| Crystal | Space group | System | Method | Remark | Result | observed |
|---|---|---|---|---|---|---|
| α-HgI2 | P4_2/nmc | - | PBE+D3(BJ) | - | hole mass (harmonic mean over directions) 0.443 m_e | HgI2 (phase not stated): hole mass = 1.03 m_e (single crystal, in the basal plane, 1.2 K, cyclotron resonance) |
| Mo1 Se1 Te1 | P6_3mc | two-dimensional (2D) nanosheet, 1 layer | DFT (LDA) | - | hole mass (harmonic mean over directions) 0.842 m_e | - |
| Al4 As4 Ga2 P1 Sb1 | C222 | - | DFT (LDA) | - | hole mass (harmonic mean over directions) 0.165 m_e | - |
| La1 Nb1 O8 Ta1 Y1 | C2 | - | DFT-PBE | - | hole mass (harmonic mean over directions) 2.000 m_e | - |
| Cd1 H4 I6 O2 Rb2 Zn1 | P1 | - | DFT (LDA) | - | hole mass (harmonic mean over directions) 0.833 m_e | - |
| Al3 As2 Sb1 | I-4m2 | - | DFT-r2SCAN | - | hole mass (harmonic mean over directions) 0.244 m_e | - |
| Cl2 Hf1 N2 Ti1 | Pmm2 | - | PBE+D3(BJ) | doubtful | hole mass (harmonic mean over directions) 0.418 m_e | - |
| In4 S1 Se3 | Pmn2_1 | two-dimensional (2D) nanosheet, 2 layers | r2SCAN+D4 | - | hole mass (harmonic mean over directions) 2.688 m_e | - |
| Al3 In3 O12 W1 | R3 | - | DFT-PBE | - | hole mass (harmonic mean over directions) 5.834 m_e; energy of mixing from In6WO12 and Al6WO12 in the R-3 structure 46.96 meV/atom | - |
| InAl3As2Sb2 | Pmm2 | - | DFT-PBE | - | hole mass (harmonic mean over directions) 0.117 m_e; shear modulus (Hill average) 30.17 GPa; Young's modulus (Hill average) 76.06 GPa; Poisson's ratio (Hill average) 0.260; Vickers hardness (empirical estimate) 4.556 GPa; longitudinal speed of sound in a polycrystal 4.631 km/s | - |
| Ge3 N8 Si1 Sn2 | Pm | - | PBEsol+D3 | doubtful | hole mass (harmonic mean over directions) 1.806 m_e | - |
| Al1 As3 Ga1 In1 | P3m1 | - | PBE+D3(BJ) | doubtful: the gap is so narrow that the bands may be inverted | hole mass (harmonic mean over directions) 0.064 m_e | - |